Computed values

* alpha-Al2O3 (R-3c), Ge on Al's site next to a vacancy of O, in its lowest form at each charge: r²SCAN (remark: the supercell may bias an open shell's anisotropy; not checked against measurements) formation energy sensitivity to equibiaxial tensile strain in the (001) plane for the defect with charge 0, ∂E<sub>form</sub>/∂ε -118 meV/%, dE_f/dε for uniaxial stress ∥ [100] (ε > 0 in tension, q = 0, min. over orientations) -60 meV/%, dE_f/dε for uniaxial stress ∥ [100] (ε > 0 in tension, q = 0, max. over orientations) -12 meV/%
* Ru(0001), with a full layer of H in fcc hollows, surface Ru atom (bonded to 2 H and 9 Ru, and to Zr of the adsorbate; level with the adsorbate-free surface's top heavy atom; one of 2 alike) beside intact adsorbed Zr(NMe2)4, coverage 0.99 per nm²: PBEsol ΔSCF on r2SCAN+rVV10 geometries (remark: its lab check passed, but had no case like this; partly dissociated, with a bond stretched by over 18%; a bond of the surface opens) Ru 3d5/2 binding energy (referenced to the Fermi level, calibrated to one measured line) 279.70 eV, Ru 3d5/2 core-level shift with respect to the substrate line -0.30 eV
* hexagonal La<sub>2</sub>O<sub>3</sub> (P-3m1, no. 164), La vacancy (V<sub>La</sub>), charge -2, spin 1/2, about Cs symmetry, nucleus: O with 4 La at 2.36 to 2.55 Å and 1 O at 2.41 Å, part of the defect, 2.41 Å from the atom with the most spin: r2SCAN on HSE06 geometries (remark: this charge is never the stable one; the state is in doubt; in a test radical the isotropic part was over 25% off the all-electron value) ¹⁷O hyperfine coupling (A<sub>xx</sub> + A<sub>yy</sub> + A<sub>zz</sub>)/3 -54.2 MHz, axial component of the ¹⁷O hyperfine tensor, (A∥ − A<sub>iso</sub>)/2 -48.7 MHz
* Cl-precovered Mo(110) (8.0 Cl per nm²) with adsorbed MoCl<sub>4</sub>, surface cell area 1.12 nm²: rev-vdW-DF2 (remark: this method missed its lab check on clean surfaces; the layer rearranges into a higher form than its reference, and a lower one may exist; an adsorbed state may be short-lived; it may split as it lands) adsorption energy penalty vs. the clean surface (positive = weaker binding) 4.96 eV